Simulation summary

| compound | symmetry | system | theory | remark | result |
|---|---|---|---|---|---|
| tetragonal PdLaGe | I41md | - | DFT (PBEsol) | - | DOS near EF (about ±0.2 eV) 0.613 states/eV per atom |
| tetragonal Ta2ZrTiGe2 | I4mm | - | r²SCAN+SOC | - | DOS near EF (about ±0.2 eV) 0.470 states/eV per atom |
| cubic Co3Hf | Pm-3m | - | r2SCAN meta-GGA | - | DOS near EF (about ±0.2 eV) 0.947 states/eV per atom; ⟨vF⟩ 2.593 10⁵ m/s; spin polarization P close to the Fermi level -94.01 %; largest local magnetic moment (spin contribution) 1.177 μB |
| tetragonal Ag3LaSi | I4mm | - | BEEF-vdW | - | DOS near EF (about ±0.2 eV) 0.644 states/eV per atom |
| tetragonal RhScMg | I4mm | - | optPBE-vdW | doubtful | DOS near EF (about ±0.2 eV) 0.352 states/eV per atom; ⟨vF⟩ 2.582 10⁵ m/s; intraband plasma frequency ωp (E ∥ c) 2.425 eV; c-axis resistivity–mean free path product 32.24 10⁻¹⁶ Ω m² |
| W2AlC | P63/mmc | -1.5% biaxial strain in the (10-10) plane | r2SCAN meta-GGA | - | DOS near EF (about ±0.2 eV) 0.552 states/eV per atom; strain energy 7.779 meV atom⁻¹; mean biaxial stress (tension positive) -6.609 GPa |
| tetragonal ZnZrMg | P4/nmm | +3.6% biaxial strain in the (001) plane | optB88-vdW | - | DOS near EF (about ±0.2 eV) 0.688 states/eV per atom |
| cubic Al3Fe5 | Im-3m | - | r2SCAN meta-GGA | - | DOS near EF (about ±0.2 eV) 0.760 states/eV per atom; spin polarization P close to the Fermi level -51.34 %; largest local magnetic moment (spin contribution) 2.775 μB |
| tetragonal Al4CuRh3 | P4/mmm | - | r2SCAN meta-GGA | - | DOS near EF (about ±0.2 eV) 0.213 states/eV per atom |
| cubic Ni2FeGe | Fm-3m | - | rSCAN | - | DOS near EF (about ±0.2 eV) 0.575 states/eV per atom; ⟨vF⟩ 4.485 10⁵ m/s; spin polarization P close to the Fermi level -29.14 %; largest local magnetic moment (spin contribution) 3.050 μB |
| tetragonal AlIr2Ca2Si | P4mm | - | TM | - | DOS near EF (about ±0.2 eV) 0.464 states/eV per atom |
| trigonal Rh2CaO6 | P-31m | - | r2SCAN meta-GGA | doubtful: the average over energy may be far from the value at the Fermi level itself, and can even change the other way | DOS near EF (about ±0.2 eV) 0.467 states/eV per atom |